With LAK on r2SCAN geometries, we obtain for an O atom (bonded to 2 In and 1 Ga; 3.06 Å from the defect) at interstitial H (charge -1; as a hydroxyl; nearest metals Zn at 2.4 Å, Zn at 2.6 Å, In at 2.8 Å, In at 2.8 Å and In at 2.9 Å) in amorphous InGaZnO4 (remark: such values missed their lab check; a learned potential made the glass; it may ionize in a larger cell; metals trap two of the electrons, and in HSE06 such forms are almost never as stable as charge +1) an electric quadrupole coupling constant C_Q of the O-17 nucleus of 4.60 MHz.